r²SCAN run on Zr5Si [R32], on the lattice of Ti5Si finished: N(E) within ~0.2 eV of EF = 0.775 states/eV per atom